Calculated properties

YbCo2 (space group Fd-3m) (+2% biaxial strain in the (001) plane) was studied in PBEsol+SOC (remark: 4f moments left out), where its density of states within about 0.2 eV of the Fermi level equals 1.362 states/eV per atom, its largest spin moment on one atom equals 1.367 μB and its largest orbital moment on one atom, in size equals 0.107 μB.
HfTiS2Se2 (space group #12) was studied in vdW-DF-cx, where its density of states within about 0.2 eV of the Fermi level equals 0.118 states/eV per atom.
Within HSE06, NbW5V2 (space group #139) is found to have a density of states within about 0.2 eV of the Fermi level of 0.491 states/eV per atom.
Hf2SiN4 (space group P-3m1) (on the lattice of Hf2CN4) was studied in TPSS, where its density of states within about 0.2 eV of the Fermi level equals 0.115 states/eV per atom.
Within HSE12s, Pt2NiGa (space group #123) (under +4.5% shear between [001] and [100]) (remark: doubtful: the cells may be in different spin or electronic states, so their differences needn't come from the stated change) is found to have a density of states within about 0.2 eV of the Fermi level of 0.205 states/eV per atom, a spin polarisation near the Fermi level of -21.77 %, a largest spin moment on one atom of 1.605 μB and an energy relative to the unstrained cell of -19.49 meV/atom.
Within HSE06, SrCaLi (space group #129) (remark: doubtful) is found to have a density of states within about 0.2 eV of the Fermi level of 0.865 states/eV per atom.
BaPt3B2 (space group #191) (keeping the BaRh3B2 lattice) was studied in PBEsol, where its density of states within about 0.2 eV of the Fermi level equals 0.534 states/eV per atom, its Drude plasma energy (mean over directions) equals 5.100 eV, its Drude plasma energy (in the basal plane) equals 4.775 eV, its Drude plasma energy (along c) equals 5.695 eV, its resistivity times mean free path, ρλ (mean over directions) equals 10.46 10⁻¹⁶ Ω m² and its resistivity times mean free path, ρλ (in the basal plane) equals 10.90 10⁻¹⁶ Ω m².
Within AM05, B4N2PAs (space group R3m) (+2.4% uniaxial strain along [11-20]) is found to have a density of states within about 0.2 eV of the Fermi level of 0.023 states/eV per atom.
TaRhAl (space group Imma) (on the lattice of TaCuAl) was studied in PBEsol, where its density of states within about 0.2 eV of the Fermi level equals 0.964 states/eV per atom.
BaLaSi2Ge2 (space group #164) was studied in r2SCAN+D3(BJ), where its density of states within about 0.2 eV of the Fermi level equals 0.447 states/eV per atom.
Ga2S3 (gallium(III) sulfide) (space group #167) (keeping the In2S3 lattice) was studied in PBEsol, where its density of states within about 0.2 eV of the Fermi level equals 0.171 states/eV per atom.
Within r2SCAN, SbAlPAs (space group #9) (keeping the TlAlPAs lattice) is found to have a density of states within about 0.2 eV of the Fermi level of 0.252 states/eV per atom.
Within SOGGA, BaMgCu2 (space group #166) is found to have a density of states within about 0.2 eV of the Fermi level of 0.567 states/eV per atom and a mean Fermi velocity of 5.057 10⁵ m/s.
PtNi7 (space group Fm-3m) was studied in AM05, where its density of states within about 0.2 eV of the Fermi level equals 1.631 states/eV per atom, its spin polarisation near the Fermi level equals -75.63 % and its largest spin moment on one atom equals 0.752 μB.
TiTaNb2 (space group #216) (keeping the TiTaW2 lattice) was studied in r2SCAN, where its density of states within about 0.2 eV of the Fermi level equals 1.587 states/eV per atom and its mean Fermi velocity equals 4.565 10⁵ m/s.
Within PBEsol, LaTi2Si2C (space group #123) is found to have a density of states within about 0.2 eV of the Fermi level of 0.440 states/eV per atom, a shear modulus (Hill average) of 97.94 GPa, a Young's modulus (Hill average) of 237.6 GPa, an elastic constant C11 of 295.0 GPa, an elastic constant C12 of 82.15 GPa and an elastic constant C13 of 64.41 GPa.